{"formula": "Nb", "sg": "Im-3m", "case": "C migration by the interstitial mechanism", "xc": "RPBE on rescaled r²SCAN geometries", "remark": "the same calculation in r2SCAN missed its lab check on diffusivities", "classical energy barrier to three-dimensional migration (no ZPE) [eV]": 1.34, "migration energy Em for three-dimensional diffusion including r2SCAN ZPE [eV]": 1.31}
{"formula": "Ti5Si3", "sg": "#193", "case": "O hopping between interstitial positions", "xc": "r²SCAN", "remark": "not checked against measurements", "classical energy barrier to three-dimensional migration (no ZPE) [eV]": 4.80, "ZPE-corrected migration barrier for 3D diffusion [eV]": 4.79}
{"formula": "RhAl", "sg": "#221", "case": "F hopping between interstitial positions", "xc": "PBEsol on rescaled r²SCAN geometries", "remark": "not checked against measurements", "classical energy barrier to three-dimensional migration (no ZPE) [eV]": 0.43, "migration energy Em for three-dimensional diffusion including r2SCAN ZPE [eV]": 0.42}
{"formula": "Cu", "sg": "#225", "case": "F hopping between interstitial positions", "xc": "RPBE on rescaled r²SCAN geometries", "remark": "not checked against measurements", "classical energy barrier to three-dimensional migration (no ZPE) [eV]": 0.16, "migration energy Em for three-dimensional diffusion including r2SCAN ZPE [eV]": 0.14}
{"formula": "RuAl", "sg": "#221", "case": "S hopping between interstitial positions", "xc": "r²SCAN+rVV10 on rescaled r²SCAN geometries", "remark": "not checked against measurements", "classical energy barrier to three-dimensional migration (no ZPE) [eV]": 1.14, "migration energy Em for three-dimensional diffusion including r2SCAN ZPE [eV]": 1.12}
{"formula": "TiSi", "sg": "Pnma", "case": "O migration by the interstitial mechanism", "xc": "PBEsol on rescaled r²SCAN geometries", "remark": "not checked against measurements", "classical energy barrier to three-dimensional migration (no ZPE) [eV]": 1.38, "migration energy Em for three-dimensional diffusion including r2SCAN ZPE [eV]": 1.39}
{"formula": "Re", "sg": "#194", "case": "H hopping between interstitial positions", "xc": "PBEsol on rescaled r²SCAN geometries", "remark": "the same calculation in r2SCAN missed its lab check on activation energies", "classical energy barrier to three-dimensional migration (no ZPE) [eV]": 0.79, "migration energy Em for three-dimensional diffusion including r2SCAN ZPE [eV]": 0.86}
{"formula": "Mo", "sg": "Im-3m", "case": "Ar migration by the interstitial mechanism", "xc": "PBEsol on rescaled r²SCAN geometries", "remark": "not checked against measurements", "classical energy barrier to three-dimensional migration (no ZPE) [eV]": 0.16, "migration energy Em for three-dimensional diffusion including r2SCAN ZPE [eV]": 0.14}
{"formula": "Ti2AlC", "sg": "#194", "case": "H hopping between interstitial positions", "xc": "PBEsol on rescaled r²SCAN geometries", "remark": "not checked against measurements", "classical energy barrier to three-dimensional migration (no ZPE) [eV]": 1.92, "migration energy Em for three-dimensional diffusion including r2SCAN ZPE [eV]": 1.97}
{"formula": "Ti2N", "sg": "P42/mnm", "case": "O migration by the interstitial mechanism", "xc": "r²SCAN+rVV10 on rescaled r²SCAN geometries", "remark": "not checked against measurements", "classical energy barrier to three-dimensional migration (no ZPE) [eV]": 3.08, "migration energy Em for three-dimensional diffusion including r2SCAN ZPE [eV]": 3.07}
{"formula": "AuAl2", "sg": "#225", "case": "C hopping between interstitial positions", "xc": "PBEsol on rescaled r²SCAN geometries", "remark": "not checked against measurements", "classical energy barrier to three-dimensional migration (no ZPE) [eV]": 0.72, "migration energy Em for three-dimensional diffusion including r2SCAN ZPE [eV]": 0.67}
{"formula": "RuSi", "sg": "#221", "case": "S hopping between interstitial positions", "xc": "PBEsol on rescaled r²SCAN geometries", "remark": "not checked against measurements; the small cell strains the interstitial, raising its energy; the small cell strains the saddle, raising its energy", "classical energy barrier to three-dimensional migration (no ZPE) [eV]": 1.02, "migration energy Em for three-dimensional diffusion including r2SCAN ZPE [eV]": 1.02}
{"formula": "Zr", "sg": "#194", "case": "H hopping between interstitial positions", "xc": "RPBE on rescaled r²SCAN geometries", "remark": "the same calculation in r2SCAN missed its lab check on activation energies", "classical energy barrier to three-dimensional migration (no ZPE) [eV]": 0.42, "migration energy Em for three-dimensional diffusion including r2SCAN ZPE [eV]": 0.38}
{"formula": "Ta2N", "sg": "#162", "case": "F hopping between interstitial positions", "xc": "r²SCAN", "remark": "not checked against measurements; reaching this path from the most stable site may cost more", "classical energy barrier to three-dimensional migration (no ZPE) [eV]": 1.23, "ZPE-corrected migration barrier for 3D diffusion [eV]": 1.21}
{"formula": "OsAl", "sg": "#221", "case": "F hopping between interstitial positions", "xc": "PBEsol on rescaled r²SCAN geometries", "remark": "not checked against measurements", "classical energy barrier to three-dimensional migration (no ZPE) [eV]": 0.37, "migration energy Em for three-dimensional diffusion including r2SCAN ZPE [eV]": 0.36}
{"formula": "Ti", "sg": "#194", "case": "F hopping between interstitial positions", "xc": "RPBE on rescaled r²SCAN geometries", "remark": "not checked against measurements", "classical energy barrier to three-dimensional migration (no ZPE) [eV]": 1.21, "migration energy Em for three-dimensional diffusion including r2SCAN ZPE [eV]": 1.20}
{"formula": "Ni2Si", "sg": "#62", "case": "O hopping between interstitial positions", "xc": "r²SCAN+rVV10 on rescaled r²SCAN geometries", "remark": "not checked against measurements", "classical energy barrier to three-dimensional migration (no ZPE) [eV]": 1.37, "migration energy Em for three-dimensional diffusion including r2SCAN ZPE [eV]": 1.37}
{"formula": "Ag", "sg": "Fm-3m", "case": "O migration by the interstitial mechanism", "xc": "r²SCAN+rVV10 on rescaled r²SCAN geometries", "remark": "the same calculation in r2SCAN missed its lab check on diffusivities", "classical energy barrier to three-dimensional migration (no ZPE) [eV]": 0.54, "migration energy Em for three-dimensional diffusion including r2SCAN ZPE [eV]": 0.53}
{"formula": "TiSi2", "sg": "#70", "case": "F hopping between interstitial positions", "xc": "PBEsol on rescaled r²SCAN geometries", "remark": "not checked against measurements", "classical energy barrier to three-dimensional migration (no ZPE) [eV]": 0.53, "migration energy Em for three-dimensional diffusion including r2SCAN ZPE [eV]": 0.53}
{"formula": "MoC", "sg": "#187", "case": "H hopping between interstitial positions", "xc": "RPBE on rescaled r²SCAN geometries", "remark": "not checked against measurements; one hop wasn't confirmed by a DFT saddle, so a barrier may be higher", "classical energy barrier to three-dimensional migration (no ZPE) [eV]": 1.10, "migration energy Em for three-dimensional diffusion including r2SCAN ZPE [eV]": 1.11}
{"formula": "IrSi", "sg": "Pnma", "case": "H migration by the interstitial mechanism", "xc": "r²SCAN+rVV10 on rescaled r²SCAN geometries", "remark": "not checked against measurements", "classical energy barrier to three-dimensional migration (no ZPE) [eV]": 0.48, "migration energy Em for three-dimensional diffusion including r2SCAN ZPE [eV]": 0.50}
{"formula": "IrAl", "sg": "Pm-3m", "case": "O migration by the interstitial mechanism", "xc": "r²SCAN+rVV10 on rescaled r²SCAN geometries", "remark": "not checked against measurements; the real crystal is probably full of vacancies, unlike this ideal one", "classical energy barrier to three-dimensional migration (no ZPE) [eV]": 0.24, "migration energy Em for three-dimensional diffusion including r2SCAN ZPE [eV]": 0.21}
{"formula": "Ru2Al3", "sg": "I4/mmm", "case": "N migration by the interstitial mechanism", "xc": "r²SCAN", "remark": "not checked against measurements; reaching this path from the most stable site may cost more", "classical energy barrier to three-dimensional migration (no ZPE) [eV]": 2.58, "ZPE-corrected migration barrier for 3D diffusion [eV]": 2.55}
{"formula": "ScAl", "sg": "Pm-3m", "case": "F migration by the interstitial mechanism", "xc": "r²SCAN+rVV10 on rescaled r²SCAN geometries", "remark": "not checked against measurements", "classical energy barrier to three-dimensional migration (no ZPE) [eV]": 1.09, "migration energy Em for three-dimensional diffusion including r2SCAN ZPE [eV]": 1.10}